DFT results

When α-Ge is calculated with LAK, the calculated electronic band gap is 0.31 eV.
When SnSi7C8 (#6) is calculated with TPSS (remark: doubtful: it includes the strain energy of another functional's geometry), the ΔEf is -0.17 eV per atom.
When Mo2S3Se (Pmm2) (+3.6% biaxial strain in the (010) plane) is calculated with r2SCAN+rVV10 (remark: doubtful: the gap is so narrow that the bands may be inverted), the effective mass of electrons is 0.56 m_e.
We ran MACE-MPA-0 (machine-learned potential) on InGa2P2As (#44) (-1.2% uniaxial deformation along [100]) and found that its strain energy per atom is 0.995 meV atom⁻¹ and its uniaxial stress (+ tensile, − compressive) is -1.129 GPa.